Crystal  Space group  System  Theory  Ionisation energy I at the semilocal level [eV]  Semilocal EA [eV]
Ta3N3SeS2  Pmmn  (001) slab, atoms: as cut, against: water  DFT (r2SCAN)  6.71  5.75
Tl2TiO5  Pnma  (101) surface, against: water  DFT (r2SCAN)  6.78  5.81